DFT results

Mg3Y4Ru2 intermetallic in #10; SevenNet-0 (machine-learned potential); ΔEf: -0.25 eV/atom
vanadium cobalt silicide (VCoSi) in #166; GGA-PBEsol; ΔEf: -0.25 eV/atom
lutetium copper oxide (LuCuO3) in #167; SevenNet-0 (machine-learned potential); ΔEf: -1.98 eV/atom
TiCo2 intermetallic in #62; MACE-MPA-0 (machine-learned potential); ΔEf: -0.30 eV/atom
silver gold tin antimonide (AgAuSn2Sb2) in #29; GGA-PBEsol; ΔEf: -0.05 eV/atom
YFeF6 in C2/m; DFT-LDA (remark: doubtful: it includes the strain energy of another functional's geometry); ΔEf: -3.22 eV/atom
Mg4Pt4Zn3In intermetallic in #215; r²SCAN+D3(BJ)-ATM; ΔEf: -0.55 eV/atom
CdPb2SeTe2 in #12; TM (remark: doubtful: it includes the strain energy of another functional's geometry); ΔEf: -0.38 eV/atom
Ta3Nb3B8 in P-1; MS-B86bl (remark: doubtful: it includes the strain energy of another functional's geometry); ΔEf: -0.78 eV/atom
In8AsP2Sb5 in #8; N12; ΔEf: -0.05 eV/atom
Cu4TiTe4 in I-42m; HSE; ΔEf: -0.45 eV/atom
Cs8S2TeSe in C2/m; r²SCAN+D3(BJ) (remark: doubtful: it includes the strain energy of another functional's geometry); ΔEf: -1.27 eV/atom
AuAgIn intermetallic in #107; HSE (remark: doubtful: it includes the strain energy of another functional's geometry); ΔEf: -0.13 eV/atom
Bi2S2Se in #71; HSE; ΔEf: -0.31 eV/atom
TaAu5 intermetallic in #123; DFT-LDA (remark: doubtful: it includes the strain energy of another functional's geometry); ΔEf: -0.05 eV/atom
FeCo6Ga3 in P21/m; GGA-PBEsol; ΔEf: -0.17 eV/atom